{"formula": "methylated amorphous SiO2 with 2.8 Si-CH3/nm² and 1.4 OH/nm² (model of SiOCH)", "case": "reaction O-H* + SiHCl3 → O-SiCl3* + H2, slab cell with a surface area of 1.45 nm²", "xc": "r²SCAN+rVV10", "remark": "one patch of a glass that a learned potential made; the slab may have a lower form", "H-H distance at the transition state (a bond that the reaction forms) [Å]": 1.16, "Si-O distance at the transition state (a bond that the reaction forms) [Å]": 1.78, "O-H distance at the transition state (a bond that the reaction breaks) [Å]": 1.12, "Si-H distance at the transition state (a bond that the reaction breaks) [Å]": 1.65, "lower bound on the transition state's imaginary frequency [cm-1]": 1168}